Calculated properties

We ran HSE on oxygen-vacancy–nitrogen complex near the interface of an amorphous Al2O3 film on amorphous InGa3Zn2O8 (z = 0.3 Å into amorphous InGa3Zn2O8, with z = 0 at interface 1) (remark: one site in one model; this method missed its lab check) and found that its Fermi contact coupling of 14N at the atom carrying the most spin, charge state +3 is 23.0 MHz.

We ran HSE on an O vacancy with 2 of its neighboring O swapped for 2 N, near the a-Al2O3/a-InGaZnO4 interface (z = 2.4 Å into amorphous InGaZnO4, with z = 0 at interface 1) (remark: one site in one model; the defect moves or rebonds away from this site; this method missed its lab check) and found that its Fermi contact coupling of 14N at the atom carrying the most spin, charge state +3 is 27.3 MHz.

When an N DB with two Si back bonds near the Si3N4/(111) Si interface (z = 3.1 Å into amorphous Si3N4, with z = 0 at interface 2) is calculated with HSE (remark: one site in one model; this method missed its lab check), the Fermi contact coupling of 14N at the atom carrying the most spin, charge state 0 is 24.0 MHz.

We ran HSE on an O vacancy with 2 of its neighboring O swapped for 2 N, near the a-HfO2/a-In2O3 interface (z = 2.4 Å into amorphous In2O3, with z = 0 at interface 1) (remark: one site in one model; this method missed its lab check) and found that its Fermi contact coupling of 14N at the atom carrying the most spin, charge state +3 is 25.4 MHz.

When oxygen-vacancy–nitrogen complex near the interface of an amorphous Al2O3 film on amorphous InGaZn4O7 (z = 1.0 Å into amorphous InGaZn4O7, with z = 0 at interface 1) is calculated with HSE (remark: one site in one model; this method missed its lab check), the Fermi contact coupling of 14N at the atom carrying the most spin, charge state +3 is 23.6 MHz.

When N on O's site with added H near the interface of amorphous SiO2 on amorphous InGaZnO4 (model 2) (1.5 Å into the amorphous InGaZnO4 from interface 1) is calculated with HSE (remark: one site in one model; the passivant doesn't stay bonded at the defect; this method missed its lab check), the Fermi contact coupling of 14N at the atom carrying the most spin, charge state +1 is 34.2 MHz.

When oxygen-vacancy–nitrogen complex near the interface of an amorphous HfO2 film on amorphous InGaZn4O7 (z = 0.2 Å into amorphous HfO2, with z = 0 at interface 1) is calculated with HSE (remark: one site in one model; this method missed its lab check), the Fermi contact coupling of 14N at the atom carrying the most spin, charge state 0 is 20.2 MHz.

We ran HSE on a Ga vacancy near the interface of Al2O3 on GaN(0001) (3.4 Å deep in GaN from interface 1, the Ga-polar (0001) face of GaN in contact with Al2O3, 4-fold N coordinated) (remark: one site in one model; this method missed its lab check) and found that its Fermi contact coupling of 14N at the atom carrying the most spin, charge state -1 is 19.1 MHz.